DFT results

With LAK on r²SCAN geometries, we obtain for a Zn atom (bonded to 4 O at 1.93 to 2.09 Å) in a-InGaZnO4 at a low density of 5.53 g/cm³ (defect-free quenched configuration #8) (remark: such values missed their lab check; a learned potential made the glass) a quadrupole coupling C_Q of ⁶⁷Zn of 28.3 MHz.